Computed values

## Ru₅Ni₃ (11-20) (P-6m2, no. 187), 6.6 Å thick
r2SCAN meta-GGA results
density of electronic states g(E) within roughly 0.2 eV on either side of the Fermi level: 1.555 states/eV per atom

## VNi2Al (Fm-3m)
DFT-LDA results
density of electronic states g(E) within roughly 0.4 eV on either side of the Fermi level: 1.083 states/eV per atom

## Zr₄CN₃ (P4/mmm, no. 123), Ge_C, sublattice concentration 1/4
SOGGA11 results
density of electronic states g(E) within roughly 0.4 eV on either side of the Fermi level: 0.309 states/eV per atom

## Cr₃Co (Pm-3n, no. 223), V_Co⁰, supercell size: 32 atoms
PBEsol+DMFT results
maximum long-time d-shell magnetic moment in the paramagnetic phase: 0.439 Bohr magnetons
max. d-shell μ_inst: 2.040 Bohr magnetons